r²SCAN+rVV10 gives the W monomer on a monolayer of Ag strained pseudomorphically to Ru(0001) (remark: the added element's arrangement is assumed) an energy in the hcp hollow less that in the fcc hollow of 0.019 eV.